DFT results

formula & space group & case & theory & average nearest-neighbor distance [angstrom] & ⟨d⟩ from the Al site to its 6 NNs [angstrom] \\
\hline
Sr₂AlNbO₆ & P4/mmm, no. 123 & cell parameters taken from Sr₂ScNbO₆ & r²SCAN & 2.149 & 2.041 \\